clean Mo(110) surface, tris(tert-butoxy)(hydroxy)silane adsorbed on a full inhibitor layer of butanethiol (bound by BuSH → C4H9S* + ½ H2; 5.9 per nm²), 1.54 nm² cell by optB88-vdW//r2SCAN+rVV10 (remark: not checked against measurements) → E_ads of the molecule (negative = bound) -0.89 eV
clean TiN(100) surface, Co(CO)3(NO) adsorbed on a full inhibitor layer of butanethiol (bound by BuSH → C4H9S* + ½ H2; 5.6 per nm²), 1.78 nm² cell by r2SCAN+rVV10 (remark: not checked against measurements; its electronic state is in doubt; the reference layer relaxed to a lower form) → E_ads of the molecule (negative = bound) -0.28 eV
amorphous HfO2 surface with an OH density of 6.7 nm⁻², tris(methylcyclopentadienyl)yttrium adsorbed on a full inhibitor layer of (dimethylamino)trimethylsilane (bound by SiMe3(NMe2) + H* → SiC3H9* + C2H7N; 2.5 per nm²), 1.19 nm² cell by r2SCAN+rVV10 (remark: not checked against measurements; one patch of a glass that a learned potential made) → E_ads of the molecule (negative = bound) -0.89 eV
clean Cu(111) surface, HfCl4 adsorbed on a full inhibitor layer of octylphosphonic acid (bound by OctPO3H2 → PC8H18O3* + ½ H2; 5.4 per nm²), 1.48 nm² cell by rev-vdW-DF2//r2SCAN+rVV10 (remark: not checked against measurements) → E_ads of the molecule (negative = bound) -0.28 eV
clean W(110) surface, H2O adsorbed on a full inhibitor layer of HCOOH (bound by HCOOH → CHO2* + ½ H2; 7.4 per nm²), 1.48 nm² cell by RPBE//r2SCAN+rVV10 (remark: r2SCAN+rVV10 missed its lab check on layers' densities and losses) → E_ads of the molecule (negative = bound) -0.17 eV
amorphous Al2O3 with 7.2 OH per nm², bis(acetylacetonato)dioxomolybdenum adsorbed on a full inhibitor layer of (dimethylamino)trimethylsilane (bound by SiMe3(NMe2) + H* → SiC3H9* + C2H7N; 2.7 per nm²), less one molecule per cell,, 1.11 nm² cell by ωB97M-V//r2SCAN+rVV10 (remark: not checked against measurements; crowded by its periodic images; one patch of a glass that a learned potential made; the slab has a lower form) → E_ads of the molecule (negative = bound) -1.62 eV
bare Ru(0001), bis(cyclopentadienyl)cobalt adsorbed on a full inhibitor layer of acetic acid (bound by AcOH → C2H3O2* + ½ H2; 7.6 per nm²), 1.57 nm² cell by rev-vdW-DF2//r2SCAN+rVV10 (remark: not checked against measurements) → E_ads of the molecule (negative = bound) -0.30 eV
β-phase Si3N4(0001) covered by 6.0 OH and 6.0 NH per nm², bis(ethylbenzene)molybdenum adsorbed, 1.50 nm² cell by HSE06-D3(BJ)//r2SCAN+rVV10 (remark: not checked against measurements; the slab has a lower form) → E_ads of the molecule (negative = bound) -0.99 eV
amorphous SiO2 surface with an OH density of 4.1 nm⁻², hydridodimethylaluminium adsorbed, 1.45 nm² cell by ωB97M-V//r2SCAN+rVV10 (remark: not checked against measurements; one patch of a glass that a learned potential made; the slab has a lower form) → E_ads of the molecule (negative = bound) -1.26 eV
(0001)-oriented hexagonal La2O3 with a hydroxyl-terminated surface carrying 10.0 OH sites per nm², HfCl4 adsorbed on a full inhibitor layer of butanethiol (bound by BuSH + OH* → C4H9S* + H2O; 5.8 per nm²), less one molecule per cell,, 1.20 nm² cell by HSE06-D3(BJ)//r2SCAN+rVV10 (remark: not checked against measurements; the slab has a lower form; the surface has many forms, and lower ones may exist) → E_ads of the molecule (negative = bound) -0.66 eV